formula  space group  method  result
LaFe₂Ga₂B  #123  DFT (r2SCAN)  nearest-neighbour bond length d(Fe–B) 2.04 Å; nearest-neighbour bond length d(Fe–Ga) 2.52 Å; nearest-neighbour bond length d(La–B) 2.85 Å
Ag₂AuZn  #139  DFT (r2SCAN)  nearest-neighbour bond length d(Au–Zn) 2.67 Å; nearest-neighbour bond length d(Ag–Zn) 2.74 Å; dNN(Ag–Ag) 2.86 Å
Rb₃Ag₂CoCl₉  #164  r2SCAN+U+rVV10  nearest-neighbour bond length d(Co–Cl) 2.42 Å; nearest-neighbour bond length d(Ag–Cl) 2.52 Å; nearest-neighbour bond length d(Rb–Cl) 3.51 Å
C20H18OS  P21  r2SCAN+rVV10  nearest-neighbour bond length d(C–H) 1.08 Å; nearest-neighbour bond length d(C–O) 1.22 Å; dNN(C–C) 1.36 Å; nearest-neighbour bond length d(C–S) 1.70 Å
Tm2FeC4  Ibam  DFT (r2SCAN)  dNN(C–C) 1.37 Å; nearest-neighbour bond length d(Fe–C) 1.90 Å; nearest-neighbour bond length d(Tm–C) 2.34 Å
AgSn₃Se₄  #139  r2SCAN+rVV10  nearest-neighbour bond length d(Ag–Se) 2.88 Å; nearest-neighbour bond length d(Sn–Se) 2.91 Å
Ni3RuSi2  Pmc21  DFT (r2SCAN)  nearest-neighbour bond length d(Ni–Si) 2.19 Å; nearest-neighbour bond length d(Ru–Si) 2.42 Å
Ni₃Zn₂Ga₂  #166  DFT (r2SCAN)  nearest-neighbour bond length d(Ni–Ga) 2.35 Å; nearest-neighbour bond length d(Ni–Zn) 2.47 Å
AgZn₂F₆  #136  DFT (r2SCAN)  nearest-neighbour bond length d(Zn–F) 1.96 Å; nearest-neighbour bond length d(Ag–F) 2.09 Å
Ba3SrBi6Se13  P21/m  r2SCAN+rVV10  nearest-neighbour bond length d(Bi–Se) 2.71 Å; nearest-neighbour bond length d(Sr–Se) 3.04 Å; nearest-neighbour bond length d(Ba–Se) 3.27 Å
NbPtSi  #62  DFT (r2SCAN)  nearest-neighbour bond length d(Pt–Si) 2.40 Å; nearest-neighbour bond length d(Nb–Si) 2.66 Å
SrLa₂Cu₂  #127  DFT (r2SCAN)  dNN(Cu–Cu) 2.76 Å; nearest-neighbour bond length d(La–Cu) 3.04 Å; nearest-neighbour bond length d(Sr–Cu) 3.39 Å